Calculations on the reaction Ta(N(CH3)2)4(NH)* → Ta(N(CH3)2)4N* + H* on N-terminated ε-TaN(10-11) with RPBE//rev-vdW-DF2 (remark: this method puts whole depositions too far uphill) yield an energy change of the surface reaction, each species adsorbed on its own of -0.92 eV.
Calculations on the reaction MoO2Cl2 → MoO2Cl* + Cl* at a full inhibitor layer of butylphosphonic acid (bound by BuPO3H2 → PC4H10O3* + ½ H2; 5.4 per nm²) on bare (111) face of copper (in-plane cell area 1.48 nm²) with rev-vdW-DF2//r2SCAN+rVV10 (remark: not checked against measurements; includes a rearrangement of the surface; the inhibitors move aside, over an unknown barrier) yield a reaction energy from the separated reactants to the adsorbed products of 0.89 eV.
Calculations on the reaction O-SiH(NMe2)2* + OH → O-Si(NMe2)2(OH)* + H (ligand's substitution by a radical; following O-H* + SiH(NMe2)3 → O-SiH(NMe2)2* + HNMe2; the grafted Si is bonded to one O of the surface) on SiO<sub>2</sub>(101) surface (α-cristobalite) bearing 4.9 OH/nm² as single silanols (in-plane supercell area 1.63 nm²) with rev-vdW-DF2//r2SCAN+rVV10 (remark: not checked against measurements) yield an energy of the separated products relative to the separated reactants of -1.56 eV, an E(separated products, best site found) − E(separated reactants) of -1.83 eV, an energy of reaction from isolated reactants to adsorbed products, before any product desorbs of -1.77 eV and an energy cost of desorbing the gaseous product from the surface of 0.22 eV.
With rev-vdW-DF2//r2SCAN+rVV10, we obtain for the reaction MoCl5 → MoCl4* + Cl* at a full inhibitor layer of pyrrole (bound by pyrrole → C4H4N* + ½ H2; 4.6 per nm²) on bare (110) face of molybdenum (in-plane cell area 1.54 nm²) (remark: not checked against measurements; the inhibitors move aside, over an unknown barrier) a reaction energy from the separated reactants to the adsorbed products of -1.79 eV.
Calculations on the reaction Ti(CH3)* → Ti* + CH3* on Al-terminated γ-TiAl(110) with optB88-vdW//rev-vdW-DF2 (remark: this method puts whole depositions too far uphill) yield an energy change of the surface reaction, each species adsorbed on its own of 0.66 eV.
With optB88-vdW//r2SCAN+rVV10, we obtain for the reaction Ru(EtCp)2 → C14H17Ru* + H* (by C-H scission, on the surface's metal atoms; Ru(EtCp)2 = bis(ethylcyclopentadienyl)ruthenium) at a full inhibitor layer of ethanol (bound by EtOH → C2H5O* + ½ H2; 6.7 per nm²) on bare TiN(100) (1.78 nm² cell) (remark: not checked against measurements; other bonds change too) a reaction energy from the separated reactants to the adsorbed products of 1.77 eV.
With r2SCAN+rVV10//rev-vdW-DF2, we obtain for CH<sub>2</sub>NH<sub>2</sub>_ads → CHNH<sub>2</sub>_ads + H_ads on aluminum-terminated theta-phase CuAl<sub>2</sub>(001) (remark: not checked against measurements) an energy change of the surface reaction, each species adsorbed on its own of -0.18 eV.
With rev-vdW-DF2, we obtain for the reaction TaCp(CO)* → Ta(CO)* + (Cp)* on Si-terminated TaSi2(10-12) (remark: this method puts whole depositions too far uphill; the surface itself rearranges) an energy change of the surface reaction, each species adsorbed on its own of 1.46 eV.
With optB88-vdW//r2SCAN+rVV10, we obtain for the reaction Si-H* + TiBr4 → Si-Br* + TiHBr3 on Si(100)-(2×1), with one H on each dimer atom (1.18 nm² cell) (remark: not checked against measurements) a reaction energy from the separated reactants to the adsorbed products of 0.43 eV, a reaction energy between isolated reactants and isolated products of 0.95 eV and a reaction energy for desorption of the gaseous product of 0.52 eV.
With rev-vdW-DF2//r2SCAN+rVV10, we obtain for the etch step (*Si)SiH3 + *Ge-H → *Si + *Ge + SiH4(g) (SiH4 leaving, with a neighbour's H; once the site has reacted with 2 H2) on dimerized Si<sub>0.5</sub>Ge<sub>0.5</sub>(100)-(2×1) with all dimer atoms singly capped by hydrogen (reactant geometry at the Si center: r(Si-H) = 1.48, 1.48, 1.49 Å, r(Si-Si) = 2.35 Å, the 2.35 Å bond dissociates, in-plane cell area 1.22 nm²) (remark: r2SCAN+rVV10 missed its lab check on desorption; may include the relief of strain in an etched pit; one random arrangement of the alloy) a ΔE<sub>rxn</sub> (to separated products) of 1.11 eV and an energy required to desorb the volatile reaction product of 0.27 eV.
Calculations on the reaction cyclo[CH(O)CHCHCHCHCH]* + O* → cyclo[CCHCH(O)CHCHCH]* + OH* on Ru(10-15) with RPBE//rev-vdW-DF2 (remark: not checked against measurements) yield an energy change of the surface reaction, each species adsorbed on its own of 0.61 eV.
With RPBE//rev-vdW-DF2, we obtain for the reaction CH3OH* → CH2OH* + H* on Ir(111) precovered with 3.9 F per nm² (1.03 nm² cell) (remark: not checked against measurements) an energy change of the surface reaction, each species adsorbed on its own of 0.20 eV.
Calculations on the bond scission of adsorbed N<sub>2</sub>H<sub>4</sub> that gives NH<sub>2</sub>NH* and H* on rhodium (211) with optB88-vdW//rev-vdW-DF2 (remark: not checked against measurements) yield an energy change of the surface reaction, each species adsorbed on its own of -0.33 eV.
Calculations on the reaction Ru(tmm)(CO)3 → Ru(tmm)(CO)2* + CO (Ru(tmm)(CO)3 = tricarbonyl(trimethylenemethane)ruthenium) at a full inhibitor layer of methanesulfonic acid (bound by MeSO3H + NH2* → CH3SO3* + NH3; 3.4 per nm²), less one molecule per cell, on a-Si<sub>3</sub>N<sub>4</sub> with 4.3 NH<sub>2</sub>/nm² and 4.3 NH/nm² (in-plane cell area 1.16 nm²) with r2SCAN+rVV10 (remark: not checked against measurements; its edge-sharing tetrahedra may be unusually reactive; one patch of a glass that a learned potential made; the slab has a lower form) yield a reaction energy from the separated reactants to the adsorbed products of 0.60 eV and a reaction energy between isolated reactants and isolated products of 0.78 eV.
Calculations on the reaction Si-O + HF → Si-F + H-O of one molecule with one Si-O bond in amorphous SiOₓ with x = 1.5 (modelled as Si44O66) (mean over 3 typical bonds) with r2SCAN+rVV10 (remark: this method missed its lab check on reaction energies; the glass is a bond-switching model) yield a net reaction energy E<sub>rxn</sub> (reference: molecule in vacuum and empty glass matrix, negative values favorable) of 0.22 eV.
With ωB97M-V//r2SCAN+rVV10, we obtain for the reaction O-H* + Ru(EtCp)2 → O-Ru(EtCp)* + EtCpH (Ru(EtCp)2 = bis(ethylcyclopentadienyl)ruthenium) at a full inhibitor layer of ethanol (bound by EtOH + OH* → C2H5O* + H2O; 5.4 per nm²), less one molecule per cell, on non-crystalline Al<sub>2</sub>O<sub>3</sub> with 7.2 surface OH groups per square nanometer (in-plane cell area 1.11 nm²) (remark: not checked against measurements; one patch of a glass that a learned potential made; the slab has a lower form) a reaction energy from the separated reactants to the adsorbed products of 1.57 eV and a reaction energy between isolated reactants and isolated products of 2.05 eV.
With rev-vdW-DF2, we obtain for the reaction SiF2CH3* → CH3* + SiF2* on Si-terminated hexagonal MoSi2(10-11) (remark: not checked against measurements) an energy change of the surface reaction, each species adsorbed on its own of -0.38 eV.
With r2SCAN+rVV10//rev-vdW-DF2, we obtain for H loss from CH<sub>2</sub>CHC* to give CHCHC* and H* on Si-terminated C49-TiSi<sub>2</sub>(021) (a axis shortest, b axis longest) (remark: not checked against measurements) an energy change of the surface reaction, each species adsorbed on its own of -0.30 eV.
With rev-vdW-DF2//r2SCAN+rVV10, we obtain for the reaction aniline → NHPh* + H* (by N-H scission) on bare (111) face of platinum (in-plane cell area 1.07 nm²) (remark: not checked against measurements; its electronic state is in doubt) a reaction energy from the separated reactants to the adsorbed products of -1.47 eV.
Calculations on the reaction Zn(N(CH3)2)(C2H5)* → Zn(C2H5)* + N(CH3)2* on W(110) with rev-vdW-DF2 (remark: this method puts whole depositions too far uphill) yield an energy change of the surface reaction, each species adsorbed on its own of -0.50 eV.
With RPBE//rev-vdW-DF2, we obtain for BBB(ads) → B2(ads) + B(ads) on NiSi(111) with mixed Ni/Si termination (remark: not checked against measurements; the surface itself rearranges) an energy change of the surface reaction, each species adsorbed on its own of -0.36 eV.
Calculations on the NO(a) → N(a) + O(a) dissociation step on the Ni(111) facet with optB88-vdW//rev-vdW-DF2 (remark: not checked against measurements) yield an energy change of the surface reaction, each species adsorbed on its own of -1.06 eV.
Calculations on the ligand transfer O* + CCl4 → O-CCl3* + Cl*, which hands Cl to a top Ti atom (originally bonded to 5 O) on TiO<sub>2</sub> (rutile, P4₂/mnm, clean (110) surface) (1.15 nm² slab cell) with rev-vdW-DF2//r2SCAN+rVV10 (remark: not checked against measurements; other bonds change too; sensitive to the slab's thickness) yield a product energy with respect to the separated reactants of -2.39 eV.
With HSE06-D3(BJ)//r2SCAN+rVV10, we obtain for the reaction O-H* + Si(nPr)(OMe)3 → O-Si(nPr)(OMe)2* + MeOH (Si(nPr)(OMe)3 = trimethoxy(propyl)silane) on non-crystalline Ta<sub>2</sub>O<sub>5</sub> with 4.7 surface OH groups per square nanometer (in-plane cell area 1.27 nm²) (remark: not checked against measurements; one patch of a glass that a learned potential made; the slab has a lower form) an energy of the separated products relative to the separated reactants, with surface annealing of -1.55 eV.